DFT results

Se-doped AlN (P63mc, 2.78% of N sites substituted, 1.3×10²¹ cm⁻³), periodic array of neutral dopants, undoped r2SCAN lattice, site symmetry m, no SOC
functional: HSE06 on r²SCAN geometries
remark: not checked against measurements
calculated majority-channel Se p gap-level centroid, E − E_VBM: 0.09 eV
calculated onset of the majority-spin Se p-derived gap state above the VBM: 0.01 eV
calculated majority-spin Se p gap-level top, E − E_VBM: 0.19 eV
majority-spin Se p gap-state occupancy: 100 %
on-site Se contribution to the majority-channel Se p state in the forbidden gap: 27 %